According to DFT-PBE, MnCoPd2 (space group Pmmm) (+2.4% biaxial strain in the (100) plane) has an a of 2.727 angstrom, a b of 3.811 angstrom, a unit-cell edge length c of 5.597 angstrom, a theoretical density of 9.328 g cm⁻³, an average distance from each atom to its closest neighbor of 2.714 angstrom and a minimum first-shell coordination distance d$_{min}$ of Mn of 2.727 angstrom. According to DFT-PBEsol, Ga2AlP3 (space group P3m1) has an a of 3.853 angstrom, a unit-cell edge length c of 9.434 angstrom, a theoretical density of 3.550 g cm⁻³, an average distance from each atom to its closest neighbor of 2.357 angstrom, a minimum first-shell coordination distance d$_{min}$ of P of 2.353 angstrom and a maximum distance from P to its first-shell neighbors of 2.366 angstrom.